DFT results

- LiGaW2O8 (space group P2/c), at 300 K: r2SCAN percentage ratio of third-order to harmonic forces under classical thermal sampling 13, 4ph percentage of the scattering rate of heat-carrying modes 6, 100 × κ$_{C}$/(κ$_{P}$ + κ$_{C}$) 13
- La3BeSbS7 (space group P63), at 600 K: r2SCAN percentage ratio of third-order to harmonic forces under classical thermal sampling 27, 4ph percentage of the scattering rate of heat-carrying modes 9, 100 × κ$_{C}$/(κ$_{P}$ + κ$_{C}$) 37
- β-TiBr3 (space group P63/mcm), at 600 K: r2SCAN+U+rVV10 percentage ratio of third-order to harmonic forces under classical thermal sampling 27, 4ph percentage of the scattering rate of heat-carrying modes 35, 100 × κ$_{C}$/(κ$_{P}$ + κ$_{C}$) 7
- MnYS$_{3}$ (space group Pnma), temp. 300 K: r2SCAN percentage ratio of third-order to harmonic forces under classical thermal sampling 18, 4ph percentage of the scattering rate of heat-carrying modes 11, 100 × κ$_{C}$/(κ$_{P}$ + κ$_{C}$) 20
- Ni2Co(PO4)2 (space group P21), at 300 K: r2SCAN+U percentage ratio of third-order to harmonic forces under classical thermal sampling 14, 4ph percentage of the scattering rate of heat-carrying modes 5, 100 × κ$_{C}$/(κ$_{P}$ + κ$_{C}$) 6
- RhInF$_{6}$ (space group R-3), temp. 300 K: r2SCAN percentage ratio of third-order to harmonic forces under classical thermal sampling 18, 4ph percentage of the scattering rate of heat-carrying modes 10, 100 × κ$_{C}$/(κ$_{P}$ + κ$_{C}$) 4
- La$_{6}$TeO$_{12}$ (space group R-3), temp. 300 K: r2SCAN percentage ratio of third-order to harmonic forces under classical thermal sampling 15, 4ph percentage of the scattering rate of heat-carrying modes 4, 100 × κ$_{C}$/(κ$_{P}$ + κ$_{C}$) 8
- ordered Mg$_{0.5}$Cd$_{0.5}$Te (space group Pm), temp. 300 K: r2SCAN+rVV10 percentage ratio of third-order to harmonic forces under classical thermal sampling 23, 4ph percentage of the scattering rate of heat-carrying modes 22, 100 × κ$_{C}$/(κ$_{P}$ + κ$_{C}$) 2
- Ga$_{2}$MgSe$_{4}$ (space group R-3m), temp. 600 K: r2SCAN+rVV10 percentage ratio of third-order to harmonic forces under classical thermal sampling 26, 4ph percentage of the scattering rate of heat-carrying modes 17, 100 × κ$_{C}$/(κ$_{P}$ + κ$_{C}$) 3
- MnBi$_{2}$CaO$_{6}$ (space group R3), temp. 300 K: r2SCAN+U percentage ratio of third-order to harmonic forces under classical thermal sampling 14, 4ph percentage of the scattering rate of heat-carrying modes 15, 100 × κ$_{C}$/(κ$_{P}$ + κ$_{C}$) 31
- ScMgCu$_{3}$Se$_{4}$ (space group P-43m), temp. 300 K: r2SCAN percentage ratio of third-order to harmonic forces under classical thermal sampling 22, 4ph percentage of the scattering rate of heat-carrying modes 14, 100 × κ$_{C}$/(κ$_{P}$ + κ$_{C}$) 6
- BaRuSbO6 (space group P312), at 300 K: r2SCAN percentage ratio of third-order to harmonic forces under classical thermal sampling 14, 4ph percentage of the scattering rate of heat-carrying modes 7, 100 × κ$_{C}$/(κ$_{P}$ + κ$_{C}$) 2
- Ag$_{6}$SiO$_{8}$Se (space group I4$_{1}$/amd), temp. 300 K: r2SCAN percentage ratio of third-order to harmonic forces under classical thermal sampling 18, 4ph percentage of the scattering rate of heat-carrying modes 19, 100 × κ$_{C}$/(κ$_{P}$ + κ$_{C}$) 34
- V$_{3}$S$_{4}$ (space group P6$_{3}$/m), temp. 600 K: r2SCAN percentage ratio of third-order to harmonic forces under classical thermal sampling 24, 4ph percentage of the scattering rate of heat-carrying modes 15, 100 × κ$_{C}$/(κ$_{P}$ + κ$_{C}$) 10
- ZrTl$_{2}$S$_{3}$ (space group P2$_{1}$/m), temp. 300 K: r2SCAN+rVV10 percentage ratio of third-order to harmonic forces under classical thermal sampling 21, 4ph percentage of the scattering rate of heat-carrying modes 17, 100 × κ$_{C}$/(κ$_{P}$ + κ$_{C}$) 16
- rhabdophane-type YPO$_{4}$, temp. 300 K: r2SCAN percentage ratio of third-order to harmonic forces under classical thermal sampling 13, 4ph percentage of the scattering rate of heat-carrying modes 8, 100 × κ$_{C}$/(κ$_{P}$ + κ$_{C}$) 10